Compound  Symmetry  Case  Method  Remark  Result
amorphous indium gallium zinc oxide with an atomic ratio of In:Ga:Zn = 1:1:4  -  O atom (bonded to 1 In, 1 Ga and 1 Zn; 3.50 Å from the defect) at an O vacancy (charge 0; the missing O was bonded to 4 Zn; nearest metals Zn at 1.5 Å, Zn at 1.8 Å, Zn at 1.9 Å, Zn at 2.8 Å and Zn at 3.3 Å)  r2SCAN  not checked against measurements; a learned potential made the glass; with the core hole its sign may differ  initial-state O 1s binding-energy shift (relative to its element's mean in the defect-free film) -0.12 eV; initial-state O 1s binding-energy shift (relative to the same atom without the defect) -0.09 eV
P-O cleavage in PO(OH)2-OSi(OH)3 (cluster model of PSG, etchant: OH⁻, solvent: water)  -  extra explicit H2O: 3, etchant: 1 mol/L, pathway: direct, no adduct  r2SCAN-D4/SMD//B3LYP-D4  this method missed its lab check  Gibbs energy of the reactant complex relative to the separated reactants (25 °C) -98.8 kJ/mol; Gibbs energy of the transition state relative to the separated reactants (P-O forms, P-O breaks and H transfer, 25 °C) 23.9 kJ/mol; Gibbs energy of the product complex relative to the separated reactants (25 °C) -98.3 kJ/mol
clean Ru(0001)  -  (1-ethyl-1,4-cyclohexadiene)(ethylbenzene)ruthenium adsorbed on a full inhibitor layer of acetylacetone (enol) (bound by Hacac → C5H7O2* + ½ H2; 2.5 per nm²), less one molecule per cell,, 1.57 nm² surface unit cell  rev-vdW-DF2//r2SCAN+rVV10  not checked against measurements  molecular adsorption energy (negative if bound) -1.02 eV
the reaction Rh(C2H5)Cl2* → Rh(C2H4)Cl2* + H* on Rh(111)  -  -  r2SCAN+rVV10//rev-vdW-DF2  this method puts whole depositions too far uphill; the slab's lower magnetic state isn't used  reaction energy (each species adsorbed separately) -0.41 eV
Cu_4/TiO2(110) (rutile, clean surface)  -  putative global minimum, unreacted with the surface  HSE06+D3(BJ)//r2SCAN+rVV10  the same calculation in r2SCAN+rVV10 missed its lab check; the program warned about an electronic state; depends on the slab's thickness  binding energy per atom against isolated adatoms (positive if bound) 0.79 eV
low-density amorphous InGaZnO4 (5.53 g/cm³)  -  O atom (bonded to 2 Ga and 1 Zn; 2.44 Å from the defect) at interstitial H (charge +1; as a hydroxyl; nearest metals In at 2.6 Å, Ga at 2.6 Å, In at 3.0 Å, Ga at 3.0 Å and Zn at 3.5 Å)  HSE06 on r2SCAN geometries  such values missed their lab check; a learned potential made the glass; includes a lasting rearrangement of the glass  quadrupole coupling C_Q of ¹⁷O 5.03 MHz
B2 YRh  Pm-3m, No. 221  crystal structure from r2SCAN  HSE06 + Boltzmann transport with a constant relaxation time  the same calculation in r2SCAN missed its lab check on Hall coefficients for a constant mean free path; the mean Hall coefficient's sign depends on the scattering that is assumed  ordinary weak-field Hall coefficient at 295 K (negative if electron-like) 1.86 ×10⁻¹⁰ m³/C
4H-carborundum  -  arsenic atom occupying a silicon lattice site, 4H structure, k site of the Si sublattice, defect charge +1, phonon-carrier scattering excluded, isotropic average  r2SCAN + T-matrix and Boltzmann transport  this method missed its lab check on dopants that give free carriers; the defect's scattering is probably a little low  lattice thermal conductivity at 300 K (1e17 defects/cm³) 428 W/(m K); lattice thermal conductivity at 300 K (1e18 defects/cm³) 421 W/(m K); lattice thermal conductivity at 300 K (1e19 defects/cm³) 369 W/(m K); lattice thermal conductivity at 300 K (1e20 defects/cm³) 228 W/(m K); lattice thermal conductivity at 300 K (1e21 defects/cm³) 99.4 W/(m K)
α-Al2O3  R-3c  interstitial C, charge +2, atom: Al with 5 O at 1.84 to 2.04 Å and 1 C at 1.98 Å, 2.0 Å from the defect  r2SCAN ΔSCF  such values missed their lab check, which had only other elements; metastable, as the same atoms form a lower defect  core-level Al 2p binding-energy shift (relative to the perfect crystal) 0.34 eV; initial-state part of the Al 2p shift (relative to the perfect crystal) 0.47 eV; final-state (screening) part of the Al 2p shift (relative to the perfect crystal) -0.13 eV
tetragonal P42/nmc phase of ZrO2 with 1.56% of the O sublattice left vacant without charge compensation  -  no applied stress or strain, modeled with a Zr32O63 cell  PBEsol  the same calculation in r2SCAN+rVV10 missed its lab check  energy relative to the polar Pca21 phase 24.2 meV per formula unit
SiMe3(NMe2) adsorbed on bare hexagonal La2O3(0001)  -  coverage 0.83 per nm², intact  r2SCAN+rVV10  -  deformation energy of the surface 0.08 eV; deformation energy of the adsorbate 0.14 eV; interaction energy of the deformed adsorbate and surface -1.17 eV; nonlocal dispersion term of the adsorption energy -0.50 eV
HfZrO4 (hafnium zirconate)  Pc, No. 7  gallium–nitrogen defect pair (Ga_{Hf}–N_{O}), polar orthorhombic phase, Hf and Zr in alternate (001) planes, charge -2, on the O site with 2 Hf at 2.12 to 2.24 Å and 2 Zr at 2.15 to 2.26 Å, atom: N with 1 Ga at 1.95 Å, 2 Zr at 2.14 to 2.22 Å and 1 Hf at 2.19 Å, part of the defect  r2SCAN  -  Bader charge of N (ground state) -1.62 e
amorphous indium gallium zinc oxide with an atomic ratio of In:Ga:Zn = 2:1:2  -  O atom (bonded to 1 In and 3 Zn; 2.50 Å from the defect) at an O vacancy (charge +2; the missing O was bonded to 2 In and 1 Zn; nearest metals In at 2.1 Å, In at 2.4 Å, Zn at 2.7 Å, Ga at 3.1 Å and Zn at 3.4 Å)  HSE06 on r2SCAN geometries  such values missed their lab check; a learned potential made the glass  quadrupole coupling C_Q of ¹⁷O 3.17 MHz
bare Ge(100) slab with buckled Ge–Ge dimers in p(2×2) periodicity  -  reaction PH3 → PH2* + H*, 1.28 nm² surface unit cell  rev-vdW-DF2//r2SCAN+rVV10  not checked against measurements  reaction energy (from the separated reactants to the adsorbed products) -1.03 eV
amorphous SiO2 with 4.1 OH per 100 Å² of surface  -  reaction C6H4N3* + H2O → benzotriazole + OH* at a full inhibitor layer of benzotriazole (bound by benzotriazole + OH* → C6H4N3* + H2O; 2.1 per nm²), in-plane cell area 1.45 nm², pressure of the gas 10 Pa  transition-state theory on optB88-vdW//r2SCAN+rVV10  r2SCAN+rVV10 missed its lab check on layers' densities and losses; a higher saddle may lie on the way; one patch of a glass that a learned potential made; the slab has a lower form  Arrhenius activation energy of the reaction from the adsorbed state (250 °C) 0.64 eV; log10 of the rate constant of the reaction from the adsorbed state in s⁻¹ (250 °C) 6.5; log10 of the reverse rate constant in s⁻¹ (250 °C) 2.7; log10 of the reaction probability per collision (250 °C) -4.5
oxidative addition reaction PtCl2(CO) + SiH2Cl2 → Pt(SiH2Cl)Cl3(CO) in the gas phase  -  -  transition-state theory with Eckart tunneling on ωB97M-V//ωB97X-D3(BJ)  this method missed its lab check on rates; part of the path wasn't followed, so the barrier may be higher; overstated, as the saddle lies below the reactants; may be far slower at low pressure  log10 of the reaction probability per collision (100 °C, high-pressure limit) -2.7; log10 of the reaction probability per collision (200 °C, high-pressure limit) -3.4; log10 of the reaction probability per collision (300 °C, high-pressure limit) -3.9; log10 of the reaction probability per collision (400 °C, high-pressure limit) -4.2
bare Mo(110)  -  reaction TaCl5 → TaCl4* + Cl* at a full inhibitor layer of aniline (bound by aniline → C6H6N* + ½ H2; 2.6 per nm²), 1.54 nm² cell  optB88-vdW//r2SCAN+rVV10  not checked against measurements; the inhibitors move aside, over an unknown barrier  reaction energy (from the separated reactants to the adsorbed products) -0.50 eV
gaseous ZrCl3(NHMe)⁺  -  doublet, cation of: trichloro(methylamido)zirconium  ωB97X-D3(BJ)  -  Zr-Cl distance (center to ligand) 2.280 Å; Zr-N distance 2.230 Å; smallest Cl-Zr-Cl angle 114 degrees; largest Cl-Zr-Cl angle 116 degrees; smallest Cl-Zr-N angle 101 degrees; largest Cl-Zr-N angle 105 degrees
perovskite-type SrTiO3 in which zirconium replaces 1 of the titanium atoms in 4 formula units  -  (111) film at 0% biaxial strain, space group P1, pseudocubic axes a ≤ b ≤ c, single domain at 0 K and fixed strain  PBEsol  the same calculation in r2SCAN+rVV10 missed its lab check; for one orientation of the dopants; the cell is polar, so this may be a frozen ferroelectric's response; omits the quantum motion that keeps real SrTiO3 non-polar  mean static permittivity 81.6; static permittivity normal to the film 73.3; static permittivity along a 94.4; static permittivity along b 99.7; static permittivity along c 50.8
isolated Ru adatom on Cu(111) whose top layer contains Ag at a fraction of 1/4  -  -  transition-state theory on r2SCAN+rVV10  not checked against measurements; the added element's arrangement is assumed  rate per path of hopping in the easiest direction (25 °C) 4600 s⁻¹; rate per path of hopping in the easiest direction (100 °C) 270000 s⁻¹; rate per path of hopping in the easiest direction (250 °C) 2.8e+07 s⁻¹; rate per path of hopping in the easiest direction (400 °C) 3.6e+08 s⁻¹
dication [RuF2(H2O)4]²⁺ in water  -  six-coordinate octahedral, total spin 1  B3LYP-D4/C-PCM with no outer waters  -  highest harmonic wavenumber 3741 cm-1
gaseous HfCp(OMe)3  -  name: (cyclopentadienyl)trimethoxohafnium  binary-encounter-Bethe (BEB) theory on Hartree-Fock orbitals with an ωB97M-V threshold  not checked against measurements; Hartree-Fock's electronic state may differ from DFT's  total electron-impact ionization cross section at 10 eV 0.412 Å²; total electron-impact ionization cross section at 12 eV 1.28 Å²; total electron-impact ionization cross section at 15 eV 3.49 Å²; total electron-impact ionization cross section at 20 eV 8.68 Å²; total electron-impact ionization cross section at 30 eV 17.2 Å²; total electron-impact ionization cross section at 50 eV 24.7 Å²
Ti(N(CH3)2)3Cp adsorbed on Si-terminated TiSi(210) (axes b < c < a)  -  -  detailed balance with unit sticking on r2SCAN+rVV10//rev-vdW-DF2  the same calculation in rev-vdW-DF2 missed its lab check on binding energies  log10 of the desorption rate constant in s⁻¹ (200 °C) 6.5; log10 of the desorption rate constant in s⁻¹ (300 °C) 8.7; log10 of the desorption rate constant in s⁻¹ (400 °C) 10.3
the gas-phase dissociation SiHCl2I → SiCl2I + H  -  -  B2GP-PLYP-D3(BJ)//ωB97X-D3(BJ)  not checked against measurements  bond dissociation energy at 0 K 3.66 eV
As_N in free-standing monolayer h-BN  -  -  r2SCAN+rVV10 + spin-orbit coupling  the conduction band edge is a weakly bound state; such values missed their lab check  transition level below conduction band (0/-1) -0.01 eV
V_O + H + F complex near the a-Al2O3/a-InGaZnO4 interface  -  1.5 Å from interface 1 on the amorphous InGaZnO4 side  HISS  one site in one model; a nearby site is lower; a lower state of another sort isn't counted; a lower structure may be missing; not checked against measurements  binding energy (positive if bound) relative to a free H atom and a free F atom (charge +2 before and after) 8.80 eV; binding energy (positive if bound) relative to a free H atom and a free F atom (Fermi level at the VBM of amorphous InGaZnO4) 8.80 eV; binding energy (positive if bound) relative to a free H atom and a free F atom (Fermi level at mid-gap of amorphous InGaZnO4) 8.80 eV
one additional F atom incorporated in an amorphous Ta36Si14N50 matrix  -  ground-state site, average across supercells  r2SCAN  a learned potential made the glass  distance from F to the nearest host atom 1.94 Å; coordination number of F 2
B–O bond cleavage in adsorbed BO on Ir(211), leaving B* and O*  -  -  rev-vdW-DF2  not checked against measurements  reaction energy (each species adsorbed separately) 0.23 eV
amorphous indium gallium zinc oxide with an atomic ratio of In:Ga:Zn = 1:3:2  -  Ga atom (bonded to 4 O; 3.94 Å from the defect) at interstitial H (charge +1; as a hydroxyl; nearest metals Ga at 2.5 Å, Ga at 2.6 Å, In at 2.9 Å, In at 3.3 Å and Zn at 3.5 Å)  r2SCAN  not checked against measurements; a learned potential made the glass; without the cell's charged background, about 0.2 eV higher per unit of positive charge; with the core hole its sign may differ  initial-state Ga 1s binding-energy shift (relative to its element's mean in the defect-free film) -0.49 eV; initial-state Ga 1s binding-energy shift (relative to the same atom without the defect) -0.09 eV
TiAl (titanium monoaluminide)  P4/mmm, No. 123  chemical (antisite) disorder, long-range order parameter S = 0.75, with 1 fully ordered and 0 fully disordered  PBEsol  -  density of states at the Fermi level 0.87 states/(eV atom); energy above the perfect crystal 0.058 eV/atom
clean (100)-oriented TiN surface  -  reaction [C4H9O3P]H* + RuCp2 → [C4H9O3P]Ru(C5H5)* + CpH (RuCp2 = bis(cyclopentadienyl)ruthenium) at a full inhibitor layer of butylphosphonic acid (bound by BuPO3H2 → PC4H10O3* + ½ H2; 5.6 per nm²), in-plane cell area 1.78 nm², pressure of the gas 10 Pa  transition-state theory on rev-vdW-DF2//r2SCAN+rVV10  not checked against measurements; from a constrained structure, not a true saddle; with estimated vibrations  log10 of the reaction probability per collision (250 °C) -88.3
a-InZnO (In:Zn = 1:1)  -  O atom (neighbours Zn at 1.93 Å (which has 4 O), Zn at 1.97 Å (3 O), In at 2.18 Å (5 O), In at 2.34 Å (5 O); 2.77 Å from the defect) at an O vacancy (charge 0; the missing O was bonded to 2 In and 1 Zn; nearest metals Zn at 1.7 Å, In at 1.7 Å, In at 2.1 Å, In at 3.2 Å and In at 3.4 Å)  LAK ΔSCF on r2SCAN geometries  not checked against measurements; a learned potential made the glass  core-level O 1s binding-energy shift (relative to its element's mean in the defect-free film) 0.19 eV